{"compound": "HfLi4Mg2N8Zr3", "space_group": "#166", "system": "(0001) surface plane", "method": "r²SCAN", "valence band maximum below the vacuum level [eV]": 2.34}
{"compound": "AlIrO4", "space_group": "#65", "method": "r²SCAN", "bulk elastic modulus [GPa]": 250}